Calculated properties

According to transition-state theory on PBEsol, an isolated Al adatom at the A-type step (square microfacet) of Pd(111) (remark: the same calculation in r2SCAN+rVV10 missed its lab check on barriers; the adatom is metastable, as it's lower once it enters or rearranges the surface; the prefactor is assumed, and may be tenfold off) has a single-path rate of adatom descent at the step via atomic exchange at 25 °C of 3e+10 s⁻¹ and a single-path rate of adatom descent at the step via atomic exchange at 100 °C of 8.1e+10 s⁻¹.